Calculated properties

compound	system	functional	remark	monolayer thickness (from the uncoated surface's top atom to the molecules', not counting H) [Å]
bare Au(111)	ordered monolayer of the alkyne C14H26 (R-C≡CH → RCC* + ½ H2, R = dodecyl), 3.92 molecules per nm², 2 per cell	rev-vdW-DF2	this kind of calculation missed its lab check; without the herringbone reconstruction	12.5